We ran DFT-r2SCAN on Au5 Sn1 Zn4 in #123 and found that its reflectance at a wavelength of 450 nm is 78 %, its reflectance at a wavelength of 550 nm is 82 %, its reflectance at a wavelength of 633 nm is 80 % and its reflectance at a wavelength of 650 nm is 80 %.
We ran DFT-r2SCAN on Ag1 Zn1 in #63 and found that its reflectance at a wavelength of 450 nm is 61 %, its reflectance at a wavelength of 550 nm is 70 %, its reflectance at a wavelength of 633 nm is 75 % and its reflectance at a wavelength of 650 nm is 76 %.
We ran DFT-r2SCAN on B4 Cl5 La4 in #12 and found that its reflectance at a wavelength of 450 nm is 22 %, its reflectance at a wavelength of 550 nm is 30 %, its reflectance at a wavelength of 633 nm is 21 % and its reflectance at a wavelength of 650 nm is 21 %.
We ran DFT-r2SCAN on Ca2 Sn1 Zn2 in #65 and found that its reflectance at a wavelength of 450 nm is 42 %, its reflectance at a wavelength of 550 nm is 57 %, its reflectance at a wavelength of 633 nm is 69 % and its reflectance at a wavelength of 650 nm is 70 %.
We ran DFT-r2SCAN on P1 Pt5 V1 in #123 and found that its reflectance at a wavelength of 450 nm is 61 %, its reflectance at a wavelength of 550 nm is 57 %, its reflectance at a wavelength of 633 nm is 56 % and its reflectance at a wavelength of 650 nm is 56 %.
We ran DFT-r2SCAN on Ir1 Si3 V12 in #47 and found that its reflectance at a wavelength of 450 nm is 60 %, its reflectance at a wavelength of 550 nm is 62 %, its reflectance at a wavelength of 633 nm is 64 % and its reflectance at a wavelength of 650 nm is 64 %.
When Ca3 Ga9 Ge2 in #71 is calculated with DFT-r2SCAN, the reflectance at a wavelength of 450 nm is 62 %, the reflectance at a wavelength of 550 nm is 63 %, the reflectance at a wavelength of 633 nm is 65 % and the reflectance at a wavelength of 650 nm is 66 %.
We ran DFT-r2SCAN on B1 La1 Rh4 in #191 and found that its reflectance at a wavelength of 450 nm is 61 %, its reflectance at a wavelength of 550 nm is 62 %, its reflectance at a wavelength of 633 nm is 62 % and its reflectance at a wavelength of 650 nm is 62 %.
When Y3Pd4Sn4 in Immm is calculated with DFT-r2SCAN, the reflectance at a wavelength of 450 nm is 41 %, the reflectance at a wavelength of 550 nm is 49 %, the reflectance at a wavelength of 633 nm is 52 % and the reflectance at a wavelength of 650 nm is 53 %.
We ran DFT-r2SCAN on Ir1 Rh1 Ti6 in #65 and found that its reflectance at a wavelength of 450 nm is 48 %, its reflectance at a wavelength of 550 nm is 59 %, its reflectance at a wavelength of 633 nm is 61 % and its reflectance at a wavelength of 650 nm is 61 %.
When Sr2Pt3Zn4Al in P-4m2 is calculated with DFT-r2SCAN, the reflectance at a wavelength of 450 nm is 53 %, the reflectance at a wavelength of 550 nm is 61 %, the reflectance at a wavelength of 633 nm is 66 % and the reflectance at a wavelength of 650 nm is 66 %.
When TiNiB4 in P6/mmm is calculated with DFT-r2SCAN, the reflectance at a wavelength of 450 nm is 44 %, the reflectance at a wavelength of 550 nm is 46 %, the reflectance at a wavelength of 633 nm is 50 % and the reflectance at a wavelength of 650 nm is 51 %.
We ran DFT-r2SCAN on Hf2Rh3In in P-3m1 and found that its reflectance at a wavelength of 450 nm is 41 %, its reflectance at a wavelength of 550 nm is 37 %, its reflectance at a wavelength of 633 nm is 38 % and its reflectance at a wavelength of 650 nm is 39 %.
When Au1 Cu8 Zn4 in #25 is calculated with DFT-r2SCAN, the reflectance at a wavelength of 450 nm is 59 %, the reflectance at a wavelength of 550 nm is 70 %, the reflectance at a wavelength of 633 nm is 80 % and the reflectance at a wavelength of 650 nm is 81 %.
We ran r2SCAN+U on Gd1 Ni7 O12 in #204 and found that its reflectance at a wavelength of 450 nm is 30 %, its reflectance at a wavelength of 550 nm is 24 %, its reflectance at a wavelength of 633 nm is 31 % and its reflectance at a wavelength of 650 nm is 32 %.
When B2 Ru5 Sn1 Y2 in #127 is calculated with DFT-r2SCAN, the reflectance at a wavelength of 450 nm is 42 %, the reflectance at a wavelength of 550 nm is 38 %, the reflectance at a wavelength of 633 nm is 44 % and the reflectance at a wavelength of 650 nm is 45 %.